{"compound": "GaIn2P2As", "space_group": "Imm2", "system": "(010) facet, slab thickness = 12.2 Å", "method": "r2SCAN", "calculated band gap [eV]": 1.40}
{"compound": "In2Ga2SbAs3", "space_group": "R3m", "method": "r2SCAN", "lattice parameter a [Å]": 4.242, "lattice parameter c [Å]": 41.89}
{"compound": "h-ZrRuP", "space_group": "P-62m", "method": "LDA", "atomic volume [Å3/atom]": 14.8}
{"compound": "Sb2AsS2", "space_group": "C2/m", "system": "(110) facet, slab thickness = 11.0 Å", "method": "r2SCAN", "EA [eV]": 4.75}
{"compound": "MoTiN2", "space_group": "P-3m1", "system": "neutral titanium vacancy (VTi), 36-atom host supercell, chemical potentials taken from the elemental phases", "method": "LDA", "formation energy E_f [eV]": 4.88}
{"compound": "quartz-type GeO2", "system": "(0001) facet, slab thickness = 9.5 Å", "method": "r2SCAN", "surface formation energy [J/m²]": 0.80}
{"compound": "YKS2", "space_group": "R-3m", "system": "(11-20) facet, slab thickness = 8.1 Å", "method": "PBE", "EA [eV]": 2.18}
{"compound": "SnSe2", "system": "substitutional zirconium impurity at the tin site (ZrSn) in a sheet, 1/12 substitution", "method": "rev-vdW-DF2", "energy of substitution [eV]": -2.63}